DFT results

- V_O near the HfO<sub>2</sub>/Ge(001) interface, 0.4 Å into the amorphous HfO2 from interface 1, the upper (001) face of Ge against HfO2, total charge 0, reaction: the O vacancy + H2 → 2 H on its cations: HSE06 (remark: one path at one site in one model; the bonds that change differ from those named; not checked against measurements) energy of the initial state relative to the neutral site alone and H2 in the gas 0.15 eV, energy of the transition state relative to the neutral site alone and H2 in the gas 1.63 eV, energy of the final state relative to the neutral site alone and H2 in the gas -0.28 eV
- normal Si-O bond in the near-interface region of the Al<sub>2</sub>O<sub>3</sub>/4H-SiC(0001) stack, 0.0 Å into the amorphous Al2O3 from interface 1, the Si face, (0001), of 4H-SiC against Al2O3, total charge 0, reaction: Si-O + H2 → Si-H + H-O: r2SCAN (remark: one path at one site in one model; not checked against measurements) energy of the initial state relative to the neutral site alone and H2 in the gas 0.59 eV, energy of the transition state relative to the neutral site alone and H2 in the gas 3.03 eV, energy of the final state relative to the neutral site alone and H2 in the gas 1.84 eV
- O vacancy in the vicinity of the a-SiO<sub>2</sub>/a-La<sub>2</sub>O<sub>3</sub> interface, 2.4 Å into the amorphous La2O3 from interface 1, total charge 0, reaction: the O vacancy + H2 → 2 H on its cations: HISS (remark: one path at one site in one model; the start was held apart, and is no minimum; a lower spin state wasn't relaxed; not checked against measurements) energy of the initial state relative to the neutral site alone and H2 in the gas 0.22 eV
- O vacancy in the vicinity of the a-SiO<sub>2</sub>/a-Y<sub>2</sub>O<sub>3</sub> interface, 1.3 Å into the amorphous Y2O3 from interface 1, total charge 0, reaction: among the atoms of the O vacancy + H2, a step that breaks Y-O, Y-H, Y-O and Y-H and forms Y-H, Y-O, Y-H and Y-H: r2SCAN (remark: one path at one site in one model; an end point may not be fully relaxed; not checked against measurements) energy of the initial state relative to the neutral site alone and H2 in the gas -1.91 eV
- regular germanium-germanium bond near the interface of GeO<sub>2</sub> with (001) germanium (structural model 2), 0.0 Å into the Ge from interface 1, total charge 0, reaction: Ge-Ge + H2 → Ge-H + H-Ge: HSE06 (remark: one path at one site in one model; not checked against measurements) energy of the initial state relative to the neutral site alone and H2 in the gas 0.37 eV, energy of the transition state relative to the neutral site alone and H2 in the gas 2.56 eV, energy of the final state relative to the neutral site alone and H2 in the gas 0.87 eV
- regular silicon–oxygen bond near the interface of amorphous HfO<sub>2</sub> deposited on amorphous SiO<sub>2</sub> (model 2), 0.7 Å into the amorphous SiO2 from interface 1, total charge 0, reaction: Si-O + H2 → Si-H + H-O: r2SCAN (remark: one path at one site in one model; an end point may not be fully relaxed; may include a change elsewhere in the stack; not checked against measurements) energy of the initial state relative to the neutral site alone and H2 in the gas -0.06 eV, energy of the transition state relative to the neutral site alone and H2 in the gas 2.62 eV, energy of the final state relative to the neutral site alone and H2 in the gas 1.99 eV
- near-interface Si-O bond in HfO<sub>2</sub>/SiO<sub>2</sub> on Si<sub>0.75</sub>Ge<sub>0.25</sub>(001) strained to the Si lattice, 1.7 Å into the amorphous SiO2 from interface 1, the upper (001) face of Si0.75Ge0.25 against SiO2, total charge 0, reaction: among the atoms of Si-O + H2, a step that breaks Hf-H and H-H and forms O-H and Si-H: HSE06 (remark: one path at one site in one model; not checked against measurements) energy of the initial state relative to the neutral site alone and H2 in the gas -0.20 eV, energy of the final state relative to the neutral site alone and H2 in the gas 1.74 eV
- O vacancy near the interface of La-doped HfO<sub>2</sub>/SiO<sub>2</sub> on Si(001), 1.0 Å into the amorphous HfO2 from interface 2, the first interface of SiO2 with HfO2, total charge 0, reaction: the O vacancy + H2 → 2 H on its cations: RPBE (remark: one path at one site in one model; not checked against measurements) energy of the initial state relative to the neutral site alone and H2 in the gas 0.54 eV, energy of the transition state relative to the neutral site alone and H2 in the gas 1.02 eV, energy of the final state relative to the neutral site alone and H2 in the gas 0.02 eV